Compound  Space group  Case  Functional  Remark  Result
Hf0.5Zr0.5O2 with the monoclinic P21/c structure, N incorporated on 3.12% of anion sites, O-site vacancies (1.56%) providing charge compensation  -  on a (111) polar-phase template at +2% epitaxial strain, in its own energetically favored orientation, one Hf16Zr16O61N2 quasirandom configuration  r²SCAN+rVV10  -  mean q_B(Hf) 2.70 e; mean q_B(Zr) 2.67 e; mean q_B(O) -1.35 e; mean q_B(N) -1.71 e
indium diffusion along the coincidence-site-lattice interface between rhodium (111) and titanium-terminated TiN(111)  -  16:13 surface unit cells, twist angle 13.9°, in-plane strain in TiN of -0.4% and -0.4%  RPBE  the same calculation in r2SCAN missed its lab check; an idealized interface; metastable, as the host can rebuild around the defect  In–V pair migration energy along [-101] (Rh sites) 1.77 eV; In–V pair migration energy along [1-21] (Rh sites) 1.77 eV
LaAlO3 in the amorphous state  -  reaction Al-O + NH3 → Al-NH2 + H-O of one molecule with one Al-O bond, single site picked for low TS energy, d(Al–O) = 1.78 Å, attacked Al coordination 4 O, leaving O coordination 2 Al + 2 La, angles to the bond at that O = 99°, 109°, 136°  transition-state theory on r²SCAN+rVV10  not checked against measurements; a learned potential made the glass; other bonds change too; may be several orders of magnitude too high; the search is unsure in glasses with a metal; includes a lasting rearrangement of the glass; no tunnelling or back reaction  log10 of the number of reactions per bond per second at 25 °C when equilibrated with the gas at 1 bar -2.8
wurtzite BeO  P63mc, #186  F_O, overall spin moment 1 μB when the defect charge is -2, 0 μB when it is -3, metastable arrangement when it is -3  HISS  one charge is never the lowest (negative U); such barriers missed their lab check, and real ones can be far lower  classical barrier for electron capture at charge state -2 (configuration-coordinate diagram) 0.12 eV; nonradiative electron capture barrier in the Marcus approximation, charge state -2 before capture 0.07 eV
5-layer MoSe2 with the layer registry AbA/BcB/CaC/BcB/CaC  -  sites labeled bottom to top, uppercase for anions and lowercase for cations  HSE06 on r²SCAN+rVV10 geometries  not checked against measurements  ⟨φ⟩_2 − ⟨φ⟩_1 (layer averages of the electrostatic potential at the atoms, numbered from the lowest layer) -38.6 mV; ⟨φ⟩_3 − ⟨φ⟩_2 (layer averages of the electrostatic potential at the atoms, numbered from the lowest layer) -46.2 mV; ⟨φ⟩_4 − ⟨φ⟩_3 (layer averages of the electrostatic potential at the atoms, numbered from the lowest layer) 44.8 mV; ⟨φ⟩_5 − ⟨φ⟩_4 (layer averages of the electrostatic potential at the atoms, numbered from the lowest layer) -53.1 mV
amorphous GaZnO_x (Ga/Zn = 5/1)  -  O atom (bonded to 3 Ga; 2.48 Å from the defect) at an O vacancy holding two H (charge 0; as two H on metals; the missing O was bonded to 3 Ga; nearest metals Ga at 1.7 Å, Ga at 1.9 Å, Ga at 2.0 Å, Ga at 3.2 Å and Zn at 3.2 Å)  r2SCAN meta-GGA  such values missed their lab check; a learned potential made the glass; includes a lasting rearrangement of the glass  ¹⁷O NMR quadrupolar coupling parameter C_Q 5.13 MHz; electric field gradient asymmetry parameter 0.28
RuAl(110) (clean surface)  -  C atom (bonded to H and 2 C, and to Al and Ru of the surface; one of 2 alike) of intact adsorbed RuCp2, adsorbed at an areal density of 1.00/nm²  r²SCAN on r²SCAN+rVV10 geometries  partly dissociated, with a bond stretched by over 18%; at best metastable, as a reacted form is lower  ground-state Bader charge of C -0.42 e; C Bader charge (core-hole state, incl. hole charge) -1.22 e; adsorbate Bader electron gain in the core-hole state (overstates charge transfer) 0.84
parallel GaSe bilayer along the AbbA BccB → AbbA CaaC sliding path  -  biaxially strained by -2%, stacking written from the bottom layer up, anion sites capitalized  rev-vdW-DF2  not checked against measurements; sensitive to the choice of valence shells  energy per unit length of a shear soliton (FK model) 0.654 eV/nm; tensile-type domain boundary energy (Frenkel-Kontorova) 1.073 eV/nm; domain wall width w_tensile (FK model) 7.46 nm